InBr3 (C2/m, No. 12) was studied in r2SCAN+rVV10, where its maximum phonon frequency equals 226 cm^-1, its highest zone-center longitudinal optical phonon frequency equals 225 cm^-1, its average phonon frequency ⟨ω⟩ equals 114 cm^-1, its Debye temperature from the mean phonon frequency equals 218 K, its widest gap in the phonon density of states equals 0 cm^-1 and its zero-point energy (ZPE) equals 21.2 meV/atom.